DFT results

Formula	Method	Work per unit area to rigidly separate the interface [J m-2]	Sheet-to-surface distance [angstrom]	Contact work function [eV]	Vacuum level with the sheet relative to that without it [eV]
Tl(0001)–single-layer BiOBr interface	r²SCAN+rVV10	0.347	3.231	3.595	0.701